[PET-OMat-S (machine-learned potential)] InGaP2 [Cm], +1% biaxial strain in the (001) plane, other dimensions held: strain energy per atom = 2.238 meV per atom, average of the two in-plane principal stresses (tension taken as positive) = 1.490 GPa